{"compound": "Be7NbO9F", "space_group": "P2", "method": "r2SCAN", "average volume per atom [Å³/atom]": 8.1}
{"compound": "Hg2ZnTe2I2", "space_group": "P1", "method": "r2SCAN+rVV10", "magnetic moment per atom [μB/atom]": 0.00}